Calculated properties

HSE06 gives a Ba substitutional on Sr (Ba(Sr)) in SrMg4Ge3 (P4/mmm, No. 123) (1 in 4) (remark: doubtful: it includes the strain energy of another functional's geometry) an energy of substitution of -0.27 eV.
PBEsol predicts that Cu2HgGeSe2Te2 (Fmm2, No. 42) has a N(E) within ~0.4 eV of EF of 0.169 states/eV per atom.
PET-OMat-S+D3(BJ) (machine-learned potential) predicts that Li4CuCl5 (R3m, No. 160) has a VRH shear modulus G of 8.79 GPa, an E_VRH of 24.26 GPa, a second-order elastic constant C11 of 49.66 GPa, a second-order elastic constant C12 of 29.02 GPa, a second-order elastic constant C13 of 23.61 GPa and a second-order elastic constant C33 of 50.17 GPa.
rev-vdW-DF2 predicts that a (0 0 1) slab of InGaAl2O6 (C2/c, No. 15) (10.4 Å film) has a CBM depth below vacuum of 5.45 eV.
N12 predicts that a neutral S-on-Rh antisite defect (S(Rh)) in RhBiS2 (R-3m, No. 166) (28-atom cell) has a N(E) within ~0.4 eV of EF of 0.302 states/eV per atom.
r²SCAN+rVV10 gives an Au substitutional on Ir (Au(Ir)) in MgScIrNi (F-43m, No. 216) (1 in 8) a N(E) within ~0.4 eV of EF of 0.445 states/eV per atom.
r²SCAN+rVV10 predicts that Ti4Fe2As3 (Amm2) has a N(E) within ~0.2 eV of EF of 0.587 states/eV per atom, a degree of spin polarisation around EF of -31.33 % and a largest on-site spin moment of 2.241 Bohr magnetons.
PBEsol gives a (11-20) slab of BaCuTeO6 (P312, No. 149) (7.7 Å film) a surface formation energy of 0.91 J/m².
HSE06 gives Sr2H3B5O11 (C2) a computed maximum gap around the Fermi energy of 7.323 eV and a computed E_gap (HOMO-LUMO) of 7.323 eV.
MACE-MPA-0 (machine-learned potential) gives a Br substitutional on Te (Br(Te)) in CuCo2Te4 (I41/amd, No. 141) (1 in 16) an energy of substitution of 0.09 eV.
r2SCAN predicts that Pt5CdSi (P4/mmm, No. 123) has a N(E) within ~0.4 eV of EF of 0.604 states/eV per atom.
PBEsol predicts that a neutral N interstitial (N(i)) in PdAu3Cu2In3 (P-62m, No. 189) (27-atom cell) has a N(E) within ~0.4 eV of EF of 0.322 states/eV per atom.
PET-OMat-S (machine-learned potential) gives the neutral Fe vacancy (V(Fe)) in GdFe2B2 (I4/mmm, No. 139) (25-atom cell, from the pure elements) a ΔEf of 2.70 eV.
LDA predicts that an As substitutional on Ta (As(Ta)) in M-type lutetium tantalate (C2/c, No. 15) (1 in 4) (remark: doubtful: it includes the strain energy of another functional's geometry) has an energy of substitution of 5.71 eV.
r2SCAN gives the (100) surface of Ca2Hf3O8 (C2/m) (5.2 Å film) a mean distance to the closest neighbouring atom of 2.072 Å, a film thickness (nucleus to nucleus) of 3.889 Å and a minimum atomic pair distance r_min of 2.053 Å.
PBEsol predicts that Na2CdSiS4 (I-42m, No. 121) has an effective mass of electrons of 0.29 mₑ.
r2SCAN gives YAu2Al3 (P6/mmm) a lattice parameter a of 5.497 Å and a cell parameter along the c axis of 4.256 Å.
r2SCAN gives a neutral He interstitial (He(i)) in FeTeSe (P2/m, No. 10) (24-atom cell, from the pure elements) a ΔEf of 2.04 eV.
WC gives Ga8P3As3Sb2 (Amm2, No. 38) a computed maximum gap around the Fermi energy of 0.306 eV and a computed E_gap (HOMO-LUMO) of 0.306 eV.
r2SCAN gives a (1 1 0) slab of SnPtO4 (I41md, No. 109) (11.6 Å film) a computed direct gap Eg,dir of 0.567 eV.
LDA gives a (1 0 0) slab of Cs2IrCl4Br2 (I4/mmm, No. 139) (14.8 Å film) a work function of 6.16 eV.
HSE06 predicts that a Si substitutional on In (Si(In)) in ordered In0.5Ga0.5Sb (I-42d, No. 122) (1 in 8) has a computed E_gap (HOMO-LUMO) of 0.000 eV.
DD-r²SCANH predicts that a Cl substitutional on S (Cl(S)) (site 2 of 2) in sodium orthothioborate (C2/c, No. 15) (1 in 12) has a computed maximum gap around the Fermi energy of 3.136 eV, a computed E_gap (HOMO-LUMO) of 3.136 eV, a net spin magnetization integrated over the cell of 1 Bohr magnetons and a largest on-site spin moment of 0.303 Bohr magnetons.
LDA gives a P substitutional on Se (P(Se)) (site 4 of 4) in Ga3Se2S (P3m1, No. 156) (1 in 12) (remark: doubtful: it includes the strain energy of another functional's geometry) an energy of substitution of 1.52 eV.